Computed values

Crystal & Symmetry & Case & Method & Remark & Result \\
\hline
CdAs$_2$O$_6$ (10-12) deposited on SnO$_2$ (100) & - & - & r2SCAN+rVV10 with HSE06 band edges & - & barrier height for holes going from CdAs$_2$O$_6$ to SnO$_2$ 0.299 eV; barrier height for electrons going from SnO$_2$ to CdAs$_2$O$_6$ 1.67 eV \\
2D heterostructure WTe$_2$/WS$_2$ & - & - & r2SCAN+rVV10 with HSE06 band edges & - & barrier height for electrons going from WS$_2$ to WTe$_2$ 0.187 eV \\
2D heterostructure GeI$_2$/In2Se3-oct & - & - & HSE06 with r2SCAN's spin-orbit shift & - & computed band gap of In$_2$Se$_3$-oct 1.50 eV; computed band gap of GeI$_2$ 2.66 eV \\
Al0.875Ga0.125As/Zn0.5625Cd0.4375S on Ge(110) & - & - & HSE06 + SOC & - & barrier height for holes going from Al$_{0.875}$Ga$_{0.125}$As to Zn$_{0.5625}$Cd$_{0.4375}$S 1.16 eV; computed band gap of Al$_{0.875}$Ga$_{0.125}$As 1.96 eV; computed band gap of Zn$_{0.5625}$Cd$_{0.4375}$S 2.56 eV \\
BaLa gate on Al$_2$O$_3$ & - & - & r²SCAN & a learned potential made the glass; this method failed a lab check: effective work function on HfO₂ & effective work function 3.23 eV \\
Fm-3m Pt(100) on F-43m BN(110) & - & - & r2SCAN+rVV10 & - & shortest film–substrate distance 2.08 Å; interface dipole 0.353 eV \\
Ta$_2$Tc & #139 & partner: MgO(001), face: (0 0 1) & r²SCAN & - & r²SCAN work of adhesion W$_{ad}$ with MgO(001) 1.73 J m-2 \\
Nb$_3$B$_2$ (110) on Au (111) & - & - & r2SCAN+rVV10 & - & work of separation 4.04 J m-2; shortest film–substrate distance 2.74 Å; work function difference (Nb$_3$B$_2$ minus Au) -0.390 eV \\
Ru (0001)/BaO-terminated BaSnO$_3$ (001) interface & - & - & r2SCAN+rVV10 with HSE06 band edges & - & barrier height Φ$_{Bn}$ -0.277 eV \\
AlN (10-10) on Sr$_4$As$_2$O (001) & - & - & r2SCAN+rVV10 & - & work of separation 1.73 J m-2; shortest film–substrate distance 2.46 Å; interface dipole 1.74 eV \\
RuS$_2$ (100) on KMgF$_3$ (100) & - & - & r2SCAN+rVV10 & - & work of separation 0.613 J m-2; shortest film–substrate distance 2.65 Å; interface dipole -0.184 eV \\
MoSi$_2$ (001) on Mg$_3$P$_2$ (110) & - & - & r2SCAN+rVV10 & this method failed a lab check: work of separation & work of separation 1.39 J m-2 \\
Fm-3m KCl(100) on Fd-3m Si(100) & - & - & r2SCAN+rVV10 & - & work of separation 0.326 J m-2; shortest film–substrate distance 2.27 Å; interface dipole -1.72 eV \\
Fm-3m Al(111) on P63/mmc GaS(0001) & - & - & r2SCAN+rVV10 with HSE06 band edges & this method failed a lab check: a barrier's change between two metals on one substrate & barrier height Φ$_{Bn}$ 0.398 eV; barrier height Φ$_{Bp}$ 1.88 eV \\
TiAl(101) on YF3(010) (β-YF3 structure) & - & - & r2SCAN+rVV10 & this method failed a lab check: a work of adhesion's change between two substrates & work of separation 0.500 J m-2; interfacial work of adhesion (bounded above by 2γ of the metal) 0.503 J m-2; contact angle 139 degrees \\
Ca$_4$As$_2$O (001) deposited on TiO$_2$ (100) [P4$_2$/mnm] & - & - & r2SCAN+rVV10 with HSE06 band edges & - & barrier height for holes going from Ca$_4$As$_2$O to TiO$_2$ 2.89 eV; barrier height for electrons going from TiO$_2$ to Ca$_4$As$_2$O 1.38 eV \\
Pnma NiSi(001) on R-3m Ge4As2Te7(0001) & - & - & r2SCAN+rVV10 & - & shortest film–substrate distance 2.52 Å; interface dipole 0.207 eV \\
Co$_2$MnSi (110) on Sb$_2$S$_3$ (100) & - & - & r2SCAN+rVV10 & - & shortest film–substrate distance 2.22 Å; interface dipole 0.259 eV \\
2D heterostructure PtSTe/HfS$_2$ & - & - & HSE06 with r2SCAN's spin-orbit shift & unreliable, as it has next to no gap & computed band gap of HfS$_2$ 2.01 eV; computed band gap of PtSTe 1.23 eV \\
YGe (001)/CaMg$_2$Sb$_2$ (0001) interface & - & - & r2SCAN+rVV10 with HSE06 band edges & this method failed a lab check: a barrier's change between two metals on one substrate & barrier height Φ$_{Bn}$ 0.846 eV; barrier height Φ$_{Bp}$ 0.328 eV \\
R3m CsGeI3(11-20) on Ia-3 Lu2O3(110) & - & - & r2SCAN+rVV10 with HSE06 band edges & - & barrier height for holes going from CsGeI$_3$ to Lu$_2$O$_3$ 2.99 eV; barrier height for electrons going from Lu$_2$O$_3$ to CsGeI$_3$ -1.66 eV \\
body-centered cubic W (100) on OsAl$_2$ (001) & - & - & r2SCAN+rVV10 & this method failed a lab check: work of separation & work of separation 5.92 J m-2 \\
Mg (0001) on CuAl$_2$ (110) & - & - & r2SCAN+rVV10 & - & work of separation 1.66 J m-2; shortest film–substrate distance 2.64 Å; work function difference (Mg minus CuAl$_2$) -0.519 eV \\
TaC (100) on AgAlTe$_2$ (103) & - & - & r2SCAN+rVV10 & - & shortest film–substrate distance 2.06 Å; interface dipole -1.67 eV \\
Pbam PbZrO3(100) on R-3m Ba3V2O8(01-12) & - & - & r2SCAN+rVV10 with HSE06 band edges & - & barrier height for holes going from PbZrO$_3$ to Ba$_3$V$_2$O$_8$ 1.47 eV; barrier height for electrons going from Ba$_3$V$_2$O$_8$ to PbZrO$_3$ -0.338 eV \\
ZrH$_2$ (101)/hexagonal CdSe (10-10) interface & - & - & r2SCAN+rVV10 with HSE06 band edges & this method failed a lab check: a barrier's change between two metals on one substrate & barrier height Φ$_{Bn}$ -0.0139 eV; barrier height Φ$_{Bp}$ 1.47 eV \\
ScSb (100) on LaSeF (10-14), lattice match 2 & - & - & r2SCAN+rVV10 & - & shortest film–substrate distance 2.13 Å; interface dipole 0.884 eV \\
Y$_4$PuSe$_5$ & #71 & - & r²SCAN & - & D$_{calc}$ 6.81 g/cm³; E$_{hull}$ (compound itself excluded from the hull) 1 meV per atom; energy of cohesion 5.24 eV per atom; total DOS at the Fermi energy 0.54 per eV per atom \\
Ca$_2$YNbO$_6$ & #14 & - & r2SCAN with HSE06's edges & - & n-SBH for contact with Al(001) (r2SCAN, VBM and CBM from HSE06) 1.27 eV; p-type Schottky barrier height with Al(001) (r2SCAN with HSE06 band edges) 3.77 eV \\
VCo$_4$Ga$_3$ & #139 & - & r²SCAN & - & bulk modulus B 187 GPa \\
In2Si2O7 & P21/c & - & r²SCAN & - & heat of formation -2.51 eV per atom \\
SnS$_2$ (0001) on SrSi$_6$N$_8$ (110) & - & - & r2SCAN+rVV10 & - & shortest film–substrate distance 2.16 Å \\